{"formula": "(11-20) As2BeGe surface", "sg": "R3m", "case": "9.7 Å thick", "xc": "GGA-PBE", "surface energy γ [J/m²]": 0.71}
{"formula": "(100) B2Ta3 surface", "sg": "P4/mbm", "case": "9.3 Å thick", "xc": "GGA-PBE", "theoretical energy band gap [eV]": 0.00}